Computed values

rev-vdW-DF2 gives atomic N on the Ni/Si-terminated NiSi(010) surface (axes b < a < c, the most weakly bound atom of an adsorbed layer of 5.2 N atoms/nm² (3 per cell), with the others left on the surface, most stable site) a frequency ν of the softest of the three localized N modes with the host held fixed of 353 1/cm, a wavenumber ν̃ of the second highest of three localised nitrogen vibrations in a static lattice of 459 1/cm and a highest of the three vibrational frequencies of N (host atoms fixed) of 717 1/cm.
rev-vdW-DF2 gives subsurface interstitial N under the Si-terminated hexagonal MoSi2(10-11) surface (the most weakly bound atom of an adsorbed layer of 5.6 N atoms/nm² (4 per cell), with the others left on the surface, most stable site 2.15 to 4.3 Å deep) (remark: the layer reconstructs the surface, and other reconstructions may be lower) a frequency ν of the softest of the three localized N modes with the host held fixed of 484 1/cm, a wavenumber ν̃ of the second highest of three localised nitrogen vibrations in a static lattice of 608 1/cm and a highest of the three vibrational frequencies of N (host atoms fixed) of 723 1/cm.
rev-vdW-DF2 gives the saddle-point configuration for an inward N hop at the Mo(100) surface (5.0 nitrogen adatoms per square nanometer (4 per cell), all left on the surface but the most weakly bound, which is between its best surface site and its best buried site no deeper than 2.15 Å) a lower of the two N vibrational frequencies perpendicular to the path (host atoms fixed) of 444 1/cm and an upper transverse-mode frequency of nitrogen in the rigid-lattice approximation of 745 1/cm.
rev-vdW-DF2 gives atomic N on the Si-terminated MnP-type RhSi(011) surface (axes b < a < c, the most weakly bound atom of an adsorbed layer of 5.1 N atoms/nm² (4 per cell), with the others left on the surface, most stable site) (remark: metastable, as a structure with another adatom moved lies lower) a frequency ν of the softest of the three localized N modes with the host held fixed of 196 1/cm, a wavenumber ν̃ of the second highest of three localised nitrogen vibrations in a static lattice of 419 1/cm and a highest of the three vibrational frequencies of N (host atoms fixed) of 737 1/cm.